Relaxed structures from a DFT study of a Ga vacancy near the interface of Al2O3 on Ga-terminated GaAs(001)

They can include metastable forms and reference structures, such as a clean host or a free molecule. Learned potentials proposed many of the starting structures, and made any amorphous part.

A periodic cell (Al56As48Ga55H2O95, charge -2, net moment 1 μB), relaxed in HSE06:
256
Lattice="11.3358 0 0 0 11.3358 0 -0.0466 0.1965 31.2178" pbc="T T T"
Ga 8.668 8.701 0.148
O 1.717 4.067 0.237
Ga 2.57 8.828 0.222
Ga 8.164 2.752 0.253
Ga 5.807 5.5 0.317
Ga 0.135 11.256 0.316
Ga 5.263 0.473 0.483
Ga 2.856 2.902 0.98
As 9.817 4.294 1.376
As 1.26 7.152 1.464
As 7.074 7.263 1.48
As 4.104 10.051 1.699
As 9.896 10.052 1.736
As 1.339 1.327 1.922
As 6.965 1.462 1.868
As 4.372 4.441 1.946
Ga 8.465 5.736 2.922
Ga 11.218 2.962 2.995
Ga 2.695 5.842 3.038
Ga 5.613 8.598 3.002
Ga 11.296 8.525 3.057
Ga 8.448 0.038 3.198
Ga 5.698 2.962 3.335
Ga 2.79 11.337 3.305
As 1.333 4.341 4.444
As 9.854 7.113 4.447
As 9.848 1.554 4.504
As 4.17 7.218 4.458
As 7.001 9.946 4.527
As 4.208 1.498 4.615
As 7.14 4.426 4.568
As 1.326 9.91 4.585
Ga 11.26 0.087 5.923
Ga 2.739 2.936 5.95
Ga 11.276 5.736 5.916
Ga 5.596 5.793 5.91
Ga 8.444 8.521 5.924
Ga 5.628 0.062 5.997
Ga 8.476 2.938 5.986
Ga 2.792 8.562 5.988
As 4.197 4.349 7.324
As 9.853 9.983 7.318
As 1.34 1.487 7.358
As 7.049 1.502 7.366
As 9.889 4.335 7.38
As 1.363 7.136 7.354
As 7.01 7.159 7.371
As 4.192 9.991 7.389
Ga 2.764 0.07 8.808
Ga 8.459 0.059 8.778
Ga 5.602 2.916 8.778
Ga 11.268 2.894 8.807
Ga 2.797 5.747 8.787
Ga 8.435 5.725 8.797
Ga 5.609 8.586 8.824
Ga 11.285 8.584 8.77
As 4.199 1.483 10.191
As 9.858 1.462 10.218
As 1.376 4.313 10.161
As 7.018 4.307 10.211
As 4.194 7.157 10.215
As 9.857 7.171 10.162
As 1.353 9.985 10.229
As 7.062 9.995 10.192
Ga 2.766 2.9 11.599
Ga 11.294 5.753 11.556
Ga 8.409 8.511 11.649
Ga 5.635 11.384 11.63
Ga 8.396 2.845 11.653
Ga 5.686 5.811 11.666
Ga 2.781 8.558 11.69
Ga 11.27 11.398 11.685
As 9.883 4.315 12.929
As 4.147 4.357 12.948
As 1.382 1.507 13.06
As 6.983 1.45 13.125
As 1.326 7.104 13.051
As 6.878 7.357 13.112
As 4.255 9.973 13.053
As 9.83 9.969 13.055
Ga 8.418 5.809 14.198
Ga 5.469 2.963 14.42
Ga 2.891 0.105 14.475
Ga 11.271 2.989 14.46
Ga 2.819 5.728 14.504
Ga 11.294 8.591 14.475
Ga 8.382 11.278 14.577
As 4.23 7.411 15.48
As 6.959 4.482 15.6
As 9.844 1.515 15.794
As 9.8 7.077 15.788
As 1.564 9.934 15.803
As 4.12 1.616 16.007
As 1.356 4.329 15.963
As 6.982 9.899 16.012
Ga 8.137 2.873 16.906
Ga 0.188 0.189 16.96
Ga 5.623 6.068 16.951
Ga 5.819 0.298 17.232
Ga 0.09 6.005 17.277
Ga 2.84 8.147 17.308
Ga 8.283 8.237 17.337
Ga 2.36 2.693 17.569
O 6.899 1.784 17.927
O 6.701 7.34 17.923
O 1.018 7.61 17.878
H 4.896 5.159 18.022
O 1.247 1.26 18.179
O 11.082 10.473 18.427
O 8.596 3.68 18.483
O 4.179 8.314 18.674
O 4.688 11.088 18.656
O 9.608 8.065 18.8
Al 0.015 8.775 18.805
O 11.164 5.079 18.883
O 2.779 3.781 19.075
O 2.032 9.982 19.438
Al 7.455 2.443 19.518
Al 5.93 7.729 19.534
Al 1.007 11.384 19.573
Al 9.9 3.9 19.695
Al 3.692 9.621 19.783
Al 1.249 4.733 20.019
Al 5.197 0.546 20.076
Al 4.341 3.737 20.113
O 6.248 3.778 20.085
O 6.89 0.679 20.326
O 0.25 3.166 20.332
O 1.949 6.46 20.313
O 7.499 6.997 20.315
O 9.037 2.317 20.352
O 5.207 6.259 20.373
Al 9.039 7.73 20.489
O 6.101 9.298 20.517
O 0.008 8.549 20.606
O 4.354 2.019 20.654
Al 7.008 5.355 20.755
O 10.871 11.313 20.798
O 8.946 4.928 20.87
O 1.805 0.956 21.028
Al 3.584 6.598 21.014
O 8.796 9.388 21.093
O 3.742 8.391 21.204
Al 7.371 10.475 21.23
O 4.199 10.875 21.194
O 3.398 4.644 21.314
Al 9.705 1.149 21.369
Al 0.638 7.041 21.411
O 0.269 5.28 21.613
Al 10.453 9.796 21.575
Al 0.869 2.283 21.686
Al 3.369 1.052 21.785
O 9.91 7.157 22.059
Al 5.003 9.272 22.183
O 8.554 0.254 22.252
Al 9.931 5.295 22.355
O 6.736 5.251 22.529
O 10.741 1.88 22.63
O 2.116 2.846 22.823
O 3.561 6.504 22.941
O 6.466 10.334 22.861
Al 3.051 4.501 23.046
O 1.079 7.671 23.019
O 6.008 7.894 23.061
O 6.669 2.141 23.266
O 9.002 3.89 23.331
Al 5.401 6.202 23.349
O 10.771 9.703 23.321
O 3.974 0.873 23.444
Al 7.21 3.837 23.491
O 3.714 9.416 23.607
O 4.67 4.346 23.695
Al 2.687 7.904 23.747
Al 7.642 0.369 23.76
Al 10.662 7.627 23.794
Al 9.821 2.496 24.006
O 10.633 5.836 24.004
Al 7.103 8.905 24.078
O 1.489 0.727 24.254
Al 5.32 1.666 24.262
Al 0.377 10.708 24.461
Al 3.074 10.906 24.453
Al 1.533 2.619 24.593
O 2.051 4.478 24.569
O 8.229 10.215 24.587
O 8.773 7.832 24.686
O 8.751 1.419 24.846
O 11.154 3.111 24.961
O 1.75 9.753 25.04
O 5.316 6.296 25.108
O 6.404 0.528 25.207
O 6.844 4.233 25.165
Al 10.887 4.834 25.376
Al 5.039 4.467 25.461
O 2.344 7.218 25.457
Al 9.484 9.396 25.477
O 4.699 2.654 25.558
O 11.026 8.181 25.553
O 6.111 8.978 25.637
O 10.601 10.797 25.812
O 3.978 11.409 25.933
Al 2.259 5.498 26.005
Al 1.34 8.49 26.2
O 9.413 5.151 26.328
Al 7.781 1.174 26.407
O 2.023 2.315 26.363
Al 5.872 7.355 26.353
Al 5.64 10.55 26.359
Al 8.982 7.126 26.483
Al 3.692 1.735 26.599
Al 7.633 4.595 26.709
O 3.752 4.895 26.668
O 0.636 5.262 26.726
O 7.364 6.531 26.832
O 7.922 2.797 27.046
O 8.9 8.936 27.09
Al 10.527 11.09 27.54
O 6.673 0.179 27.606
O 4.624 7.259 27.596
O 2.08 9.027 27.742
O 9.068 0.693 27.797
Al 0.859 2.307 27.755
O 6.05 4.554 27.775
O 4.825 9.863 27.841
O 0.687 0.566 28.008
O 10.678 3.175 27.983
O 9.962 6.935 27.981
Al 10.422 5.195 28.068
O 4.341 1.691 28.216
Al 4.509 5.563 28.266
Al 9.019 2.67 28.421
Al 3.739 8.565 28.377
O 11.009 9.717 28.511
O 8.628 4.532 28.726
Al 9.665 8.558 28.751
Al 4.836 11.337 28.759
Al 1.418 10.364 28.904
O 1.857 2.842 29.103
O 3.06 5.372 29.154
Al 7.698 11.469 29.2
Al 6.955 4.873 29.266
O 3.018 11.301 29.272
Al 3.127 1.722 29.526
O 0.11 5.356 29.564
O 5.699 6.045 29.725
O 8.421 9.853 29.705
Al 1.717 4.575 29.786
O 8.299 1.86 29.87
O 3.504 8.492 30.051
O 6.012 11.466 30.073
H 10.776 0.97 30.402
O 9.785 7.731 30.453
O 1.179 10.155 30.691
O 6.909 4.227 30.896
O 3.927 1.964 31.049
Ga 10.861 6.263 31.123

A periodic cell (Al56As48Ga55H2O95, charge -3), relaxed in HSE06:
256
Lattice="11.3358 0 0 0 11.3358 0 -0.0466 0.1965 31.2178" pbc="T T T"
Ga 8.667 8.704 0.148
O 1.717 4.07 0.229
Ga 2.568 8.833 0.222
Ga 8.163 2.756 0.256
Ga 5.806 5.504 0.319
Ga 0.132 11.26 0.317
Ga 5.261 0.477 0.483
Ga 2.853 2.907 0.981
As 9.814 4.299 1.376
As 1.258 7.158 1.463
As 7.071 7.268 1.48
As 4.1 10.057 1.698
As 9.893 10.056 1.735
As 1.334 1.332 1.922
As 6.96 1.466 1.867
As 4.368 4.446 1.947
Ga 8.461 5.739 2.931
Ga 11.213 2.966 3.004
Ga 2.692 5.848 3.046
Ga 5.608 8.603 3.008
Ga 11.293 8.529 3.064
Ga 8.442 0.041 3.203
Ga 5.692 2.965 3.342
Ga 2.783 11.343 3.311
As 1.327 4.348 4.447
As 9.838 1.558 4.505
As 9.849 7.118 4.451
As 4.163 7.228 4.461
As 6.994 9.95 4.531
As 4.2 1.503 4.62
As 7.133 4.43 4.571
As 1.319 9.916 4.589
Ga 11.248 0.091 5.935
Ga 11.271 5.741 5.931
Ga 5.59 5.802 5.919
Ga 8.437 8.525 5.935
Ga 5.616 0.063 6.01
Ga 2.731 2.944 5.962
Ga 8.466 2.938 5.998
Ga 2.784 8.57 6.002
As 4.186 4.366 7.327
As 9.841 9.986 7.326
As 1.329 1.492 7.359
As 7.037 1.504 7.373
As 9.881 4.338 7.384
As 1.355 7.144 7.366
As 7.004 7.163 7.378
As 4.185 9.992 7.402
Ga 2.747 0.075 8.821
Ga 5.586 2.927 8.781
Ga 11.258 2.898 8.821
Ga 8.429 5.727 8.815
Ga 2.799 5.768 8.815
Ga 11.277 8.592 8.792
Ga 8.434 11.383 8.8
Ga 5.606 8.584 8.85
As 4.183 1.501 10.179
As 9.841 1.46 10.217
As 1.364 4.326 10.166
As 7.004 4.309 10.215
As 9.844 7.178 10.177
As 1.35 9.982 10.24
As 7.029 10.006 10.224
As 4.182 7.18 10.25
Ga 2.745 2.898 11.602
Ga 11.297 5.768 11.579
Ga 8.379 2.835 11.661
Ga 5.683 5.815 11.687
Ga 8.377 8.498 11.676
Ga 5.524 11.365 11.661
Ga 11.259 11.398 11.685
Ga 2.838 8.66 11.763
As 9.888 4.293 12.924
As 4.145 4.339 12.953
As 6.961 1.426 13.11
As 1.365 1.503 13.064
As 1.352 7.12 13.053
As 9.828 9.952 13.057
As 6.885 7.319 13.164
As 4.395 9.891 13.181
Ga 8.426 5.768 14.181
Ga 5.468 2.935 14.427
Ga 11.253 2.955 14.448
Ga 2.919 11.399 14.369
Ga 2.809 5.699 14.509
Ga 11.301 8.578 14.487
Ga 8.358 11.25 14.567
As 6.975 4.435 15.607
As 4.248 7.291 15.571
As 9.842 1.468 15.793
As 9.79 7.054 15.784
As 1.593 9.925 15.786
As 4.094 1.584 15.99
As 1.333 4.3 15.953
As 6.957 9.866 16.008
Ga 0.208 0.159 16.947
Ga 8.147 2.828 16.903
Ga 5.614 5.938 17.014
Ga 5.804 0.286 17.209
Ga 0.086 5.987 17.261
Ga 2.837 8.132 17.315
Ga 8.252 8.197 17.32
Ga 2.356 2.68 17.554
O 6.892 1.765 17.943
O 6.696 7.27 17.938
O 1.007 7.594 17.883
H 4.983 4.965 18.126
O 1.241 1.249 18.18
O 11.099 10.451 18.429
O 8.61 3.651 18.48
O 4.196 8.3 18.691
O 4.703 11.065 18.66
O 9.59 8.044 18.799
Al -0.024 8.745 18.782
O 11.164 5.071 18.882
O 2.753 3.78 19.074
Al 7.469 2.443 19.519
Al 5.933 7.72 19.529
O 2.07 9.998 19.454
Al 1.02 11.373 19.566
Al 9.906 3.895 19.693
Al 3.724 9.63 19.774
Al 1.256 4.724 19.999
Al 5.218 0.555 20.057
Al 4.357 3.758 20.069
O 6.278 3.772 20.111
O 6.906 0.674 20.337
O 0.248 3.165 20.341
O 1.964 6.454 20.305
O 7.5 7 20.337
O 9.041 2.322 20.372
O 5.219 6.254 20.381
Al 9.039 7.728 20.492
O 6.111 9.291 20.523
O 4.364 2.027 20.618
O 0.009 8.541 20.592
Al 7.021 5.353 20.761
O 10.882 11.313 20.795
O 8.958 4.932 20.868
O 1.818 0.955 21.034
Al 3.596 6.6 21.006
O 8.807 9.391 21.091
O 3.748 8.393 21.215
Al 7.381 10.473 21.229
O 4.233 10.884 21.197
O 3.425 4.642 21.304
Al 9.716 1.147 21.371
Al 0.658 7.042 21.394
O 0.278 5.29 21.607
Al 10.466 9.793 21.563
Al 0.879 2.28 21.684
Al 3.393 1.055 21.761
O 9.91 7.164 22.066
Al 5.016 9.277 22.177
O 8.568 0.251 22.259
Al 9.944 5.303 22.349
O 6.751 5.259 22.538
O 10.753 1.873 22.637
O 2.114 2.863 22.821
O 3.57 6.501 22.939
O 6.48 10.335 22.866
Al 3.062 4.504 23.032
O 1.091 7.679 23.005
O 6.013 7.899 23.067
O 6.681 2.146 23.267
O 9.015 3.895 23.335
Al 5.41 6.205 23.343
O 10.78 9.706 23.313
O 3.978 0.891 23.434
Al 7.223 3.842 23.491
O 3.724 9.427 23.607
O 4.678 4.344 23.694
Al 2.701 7.911 23.727
Al 7.648 0.373 23.758
Al 10.677 7.633 23.781
Al 9.83 2.499 24.004
O 10.645 5.844 24.002
Al 7.11 8.911 24.079
O 1.495 0.739 24.253
Al 5.325 1.679 24.255
Al 3.079 10.92 24.441
Al 0.382 10.72 24.451
Al 1.54 2.631 24.586
O 2.062 4.487 24.565
O 8.234 10.223 24.596
O 8.773 7.838 24.689
O 8.758 1.425 24.848
O 11.16 3.118 24.963
O 1.755 9.768 25.031
O 5.321 6.299 25.105
O 6.406 0.536 25.204
O 6.85 4.237 25.167
Al 10.891 4.841 25.372
O 2.353 7.229 25.446
Al 5.043 4.472 25.457
O 11.033 8.188 25.544
Al 9.493 9.399 25.472
O 4.708 2.66 25.56
O 6.114 8.984 25.639
O 10.608 10.803 25.807
O 3.981 11.417 25.926
Al 2.265 5.508 25.996
Al 1.348 8.501 26.185
O 9.418 5.157 26.325
Al 5.875 7.36 26.349
Al 7.785 1.179 26.403
O 2.028 2.325 26.359
Al 5.642 10.559 26.353
Al 8.983 7.132 26.479
Al 3.696 1.741 26.595
Al 7.637 4.599 26.711
O 3.756 4.904 26.664
O 0.642 5.27 26.721
O 7.365 6.537 26.833
O 7.923 2.8 27.045
O 8.908 8.943 27.088
Al 10.53 11.094 27.534
O 6.676 0.184 27.603
O 4.626 7.266 27.594
Al 0.861 2.313 27.747
O 2.082 9.036 27.732
O 9.072 0.698 27.793
O 6.052 4.559 27.774
O 4.824 9.871 27.836
O 0.688 0.573 28.003
O 10.679 3.181 27.979
O 9.965 6.942 27.977
Al 10.425 5.202 28.063
O 4.342 1.698 28.213
Al 4.511 5.57 28.263
Al 9.021 2.674 28.419
Al 3.739 8.573 28.37
O 11.011 9.724 28.509
O 8.627 4.539 28.719
Al 9.668 8.565 28.749
Al 4.836 11.344 28.756
Al 1.419 10.37 28.901
O 1.858 2.849 29.096
O 3.06 5.38 29.149
Al 7.699 11.474 29.198
Al 6.954 4.879 29.266
O 3.017 11.308 29.266
Al 3.126 1.728 29.522
O 0.11 5.362 29.559
O 5.698 6.05 29.724
O 8.421 9.859 29.701
Al 1.717 4.581 29.781
O 8.298 1.865 29.866
O 3.498 8.502 30.043
O 6.011 11.471 30.07
H 10.774 0.969 30.397
O 9.784 7.736 30.448
O 1.18 10.162 30.687
O 6.908 4.23 30.893
O 3.925 1.97 31.045
Ga 10.861 6.266 31.125

A periodic cell (Al56As48Ga55H2O95, charge -1), relaxed in HSE06:
256
Lattice="11.3358 0 0 0 11.3358 0 -0.0466 0.1965 31.2178" pbc="T T T"
O 1.781 4.122 0.204
Ga 8.665 8.69 0.163
Ga 2.573 8.831 0.241
Ga 8.161 2.75 0.289
Ga 5.79 5.508 0.349
Ga 0.127 11.264 0.32
Ga 5.255 0.482 0.491
Ga 2.861 2.915 0.963
As 9.799 4.308 1.404
As 1.242 7.17 1.482
As 7.046 7.282 1.497
As 4.079 10.079 1.715
As 9.874 10.072 1.739
As 1.319 1.364 1.912
As 6.936 1.475 1.891
As 4.349 4.452 1.972
Ga 8.432 5.756 2.945
Ga 11.195 2.981 3.018
Ga 5.577 8.624 3.02
Ga 2.667 5.859 3.056
Ga 11.264 8.548 3.071
Ga 8.42 0.052 3.212
Ga 2.749 0.035 3.314
Ga 5.669 2.978 3.363
As 9.802 1.585 4.517
As 1.288 4.378 4.466
As 9.809 7.149 4.466
As 4.112 7.261 4.473
As 6.957 9.976 4.542
As 4.159 1.53 4.637
As 7.093 4.46 4.592
As 1.272 9.953 4.597
Ga 11.2 0.123 5.943
Ga 5.539 5.843 5.917
Ga 11.222 5.773 5.938
Ga 8.389 8.557 5.943
Ga 5.573 0.086 6.011
Ga 2.689 2.979 5.967
Ga 8.426 2.97 6.007
Ga 2.714 8.597 6.011
As 4.118 4.431 7.332
As 9.777 10.03 7.344
As 1.272 1.54 7.365
As 6.985 1.537 7.383
As 9.825 4.383 7.403
As 1.261 7.195 7.4
As 6.948 7.203 7.392
As 4.127 10.02 7.4
Ga 5.531 2.991 8.742
Ga 2.692 0.116 8.79
Ga 8.38 0.092 8.813
Ga 11.2 2.943 8.824
Ga 2.707 5.813 8.817
Ga 8.377 5.785 8.821
Ga 5.529 8.612 8.844
Ga 11.159 8.633 8.835
As 4.1 1.593 10.123
As 9.783 1.512 10.237
As 6.97 4.339 10.206
As 1.254 4.403 10.193
As 1.277 10.042 10.223
As 6.914 10.075 10.227
As 4.09 7.228 10.264
As 9.693 7.249 10.281
Ga 5.471 0.201 11.596
Ga 2.645 2.937 11.556
Ga 5.517 5.732 11.605
Ga 11.201 5.845 11.634
Ga 11.205 0.106 11.675
Ga 8.353 2.904 11.683
Ga 2.727 8.736 11.738
Ga 8.186 8.636 11.759
As 4.084 4.288 12.935
As 9.798 4.386 13.012
As 6.933 1.5 13.114
As 1.287 1.582 13.062
As 1.306 7.183 13.095
As 9.765 9.987 13.062
As 4.293 10.066 13.063
As 6.775 7.095 13.207
Ga 2.895 0.204 14.328
Ga 3.015 5.897 14.433
Ga 5.502 3.023 14.46
Ga 11.303 3.121 14.474
Ga 8.27 5.615 14.459
Ga 11.095 8.497 14.494
Ga 8.408 11.388 14.528
As 4.81 7.674 14.788
As 1.351 10.075 15.593
As 9.821 1.643 15.795
As 6.648 4.585 15.904
As 9.637 7.035 15.947
As 7.015 9.954 15.915
As 4.086 1.627 15.971
As 1.479 4.472 15.954
Ga 8.079 2.984 16.881
Ga 0.113 0.301 16.967
Ga 5.874 0.362 17.082
Ga 4.933 7.038 17.15
Ga 0.083 5.985 17.314
Ga 8.035 8.292 17.422
Ga 2.432 2.753 17.544
Ga 2.15 8.96 17.55
H 4.254 5.777 17.767
O 6.937 1.752 17.931
O 0.723 7.755 17.92
O 3.869 8.504 17.983
O 1.268 1.276 18.171
O 6.437 7.589 18.213
O 11.13 10.47 18.442
O 8.712 3.643 18.491
O 4.912 11.037 18.592
Al 10.95 8.77 18.832
O 11.289 5.037 18.932
O 2.951 3.813 19.02
O 9.303 8.138 18.952
O 2.253 10.053 19.205
Al 3.983 9.663 19.403
Al 7.626 2.361 19.482
Al 1.08 11.374 19.534
Al 10.073 3.807 19.669
Al 5.367 0.612 19.981
Al 6.021 7.579 19.957
O 6.442 3.657 20.12
Al 4.477 3.882 20.138
Al 1.433 4.689 20.092
O 7.042 0.673 20.33
O 9.236 2.205 20.261
O 5.113 5.858 20.329
O 1.962 6.541 20.27
O 0.415 3.116 20.356
O 7.508 6.792 20.53
O 4.46 2.037 20.598
O 4.281 8.23 20.648
O 0.015 8.554 20.583
O 6.399 9.284 20.571
Al 8.957 7.723 20.677
Al 7.292 5.072 20.848
O 10.982 11.26 20.832
O 9.11 4.766 20.921
O 1.921 0.869 21.007
Al 3.575 6.519 20.953
O 4.36 10.813 21.028
O 3.15 4.573 21.282
O 8.883 9.359 21.324
Al 7.505 10.519 21.297
Al 9.824 1.114 21.394
Al 0.633 7.012 21.386
Al 3.524 0.959 21.667
Al 0.984 2.196 21.703
O 0.396 5.238 21.66
Al 10.564 9.768 21.653
O 9.98 7.063 22.064
Al 5.138 9.303 22.058
O 8.639 0.299 22.302
Al 10.073 5.196 22.402
O 6.821 5.151 22.57
O 10.842 1.847 22.652
O 3.625 6.643 22.792
O 2.15 2.763 22.889
O 6.521 10.361 22.885
Al 2.967 4.412 23.036
O 1.096 7.651 22.989
O 6.09 7.878 22.97
O 4.067 0.78 23.332
O 6.721 2.098 23.3
Al 5.428 6.181 23.277
O 3.717 9.385 23.338
O 9.08 3.82 23.387
O 10.853 9.682 23.376
Al 7.298 3.768 23.565
O 4.623 4.42 23.588
Al 2.689 7.909 23.746
Al 7.713 0.354 23.809
Al 10.713 7.559 23.839
Al 9.899 2.417 24.042
O 10.709 5.771 24.04
Al 7.146 8.896 24.054
Al 5.357 1.565 24.249
O 1.578 0.65 24.284
Al 3.153 10.856 24.343
Al 0.48 10.636 24.515
Al 1.572 2.56 24.637
O 2.059 4.443 24.59
O 8.295 10.17 24.582
O 8.863 7.786 24.682
O 8.813 1.376 24.896
O 11.199 3.046 25.017
O 5.331 6.295 25.032
O 1.89 9.628 24.956
O 6.466 0.501 25.237
O 6.813 4.184 25.193
O 4.63 2.627 25.425
Al 5.011 4.452 25.357
Al 10.904 4.772 25.43
O 2.398 7.159 25.439
Al 9.555 9.359 25.484
O 11.11 8.158 25.561
O 6.124 8.954 25.591
O 10.691 10.749 25.846
O 4.046 11.37 25.835
Al 2.284 5.453 26.037
Al 1.416 8.438 26.203
O 9.414 5.113 26.345
Al 5.875 7.326 26.308
O 2.048 2.268 26.386
Al 5.688 10.519 26.368
Al 7.827 1.143 26.456
Al 8.983 7.09 26.497
Al 3.72 1.685 26.554
O 3.813 4.863 26.628
Al 7.614 4.561 26.742
O 0.661 5.226 26.754
O 7.357 6.502 26.795
O 7.937 2.773 27.07
O 8.929 8.906 27.081
O 4.65 7.244 27.57
Al 10.559 11.065 27.573
O 6.711 11.474 27.624
O 2.113 9.019 27.73
O 9.103 0.674 27.816
Al 0.872 2.29 27.779
O 6.076 4.531 27.825
O 4.836 9.846 27.823
O 0.712 0.549 28.038
O 10.687 3.158 28.009
O 9.952 6.908 27.993
Al 10.404 5.171 28.11
O 4.368 1.649 28.168
Al 4.535 5.547 28.252
Al 3.764 8.537 28.381
Al 9.029 2.655 28.456
O 11.033 9.686 28.534
O 8.634 4.517 28.757
Al 9.677 8.538 28.768
Al 4.849 11.304 28.772
Al 1.445 10.346 28.927
O 3.009 5.431 29.026
O 1.893 2.853 29.094
Al 7.708 11.45 29.234
Al 6.959 4.867 29.314
O 3.043 11.295 29.274
Al 3.158 1.722 29.5
O 0.101 5.349 29.584
O 5.67 6.024 29.746
O 8.43 9.833 29.706
Al 1.729 4.602 29.753
O 8.296 1.845 29.893
O 3.501 8.51 30.051
O 6.016 11.449 30.087
H 10.77 0.958 30.389
O 9.779 7.716 30.466
O 1.192 10.168 30.707
O 6.912 4.238 30.941
O 3.944 1.983 31.026
Ga 10.863 6.255 31.151
